DFT results

oxygen vacancy occupied by one hydrogen atom in amorphous InGaZnO4 (quench rate 270 K/ps), Fermi level at the conduction band minimum, against ½O2 and ½H2 | HSE06 (remark: a learned potential made the glass; not checked against measurements; some of its traps are shallow in r2SCAN, and may ionise in a larger cell) | σ(E_f) over sites, q = -1 0.63 eV
F on O's site in amorphous In-Zn oxide (In:Zn = 1:2), Fermi level at the conduction band minimum, against ½F2 and ½O2 | DD-PBE0 (remark: a learned potential made the glass; not checked against measurements; the sites that gave a value needn't be typical; some sites trap no further electrons; some of its traps are shallow in r2SCAN, and may ionise in a larger cell) | σ(E_f) over sites, q = -1 0.61 eV
interstitial F in amorphous In-Ga-Zn oxide (In:Ga:Zn = 3:2:1), Fermi level at the conduction band minimum, against ½F2 | HSE06 (relaxed in HSE06) (remark: a learned potential made the glass; not checked against measurements) | σ(E_f) over sites, q = -1 0.27 eV
interstitial H in amorphous In-Ga oxide (In:Ga = 2:1), Fermi level at the conduction band minimum, against ½H2 | r2SCAN (remark: a learned potential made the glass; not checked against measurements; some of its traps are shallow in r2SCAN, and may ionise in a larger cell) | σ(E_f) over sites, q = -1 0.36 eV
V_O defect in amorphous In-Ga oxide, In/Ga = 1/2, Fermi level at the conduction band minimum, against ½O2 | HSE06 (relaxed in HSE06) (remark: a learned potential made the glass; not checked against measurements; some of its traps are shallow in r2SCAN, and may ionise in a larger cell) | σ(E_f) over sites, q = 0 0.40 eV
F on O's site in amorphous In-Ga-Zn oxide (In:Ga:Zn = 4:1:1), Fermi level at the conduction band minimum, against ½F2 and ½O2 | DD-PBE0 (remark: a learned potential made the glass; not checked against measurements; some sites trap no further electrons) | σ(E_f) over sites, q = +1 0.29 eV
F on O's site in amorphous In-Zn oxide (In:Zn = 5:1), Fermi level at the conduction band minimum, against ½F2 and ½O2 | HSE06 (remark: a learned potential made the glass; not checked against measurements; some sites trap no further electrons; some of its traps are shallow in r2SCAN, and may ionise in a larger cell) | σ(E_f) over sites, q = -1 0.63 eV
fluorine-on-oxygen substitutional defect in amorphous indium-gallium-zinc oxide (In:Ga:Zn molar ratio of 3:1:1), Fermi level at the conduction band minimum, against ½F2 and ½O2 | HISS (remark: a learned potential made the glass; not checked against measurements; the sites that gave a value needn't be typical; some sites trap no further electrons; some of its traps are shallow in r2SCAN, and may ionise in a larger cell) | σ(E_f) over sites, q = -1 0.73 eV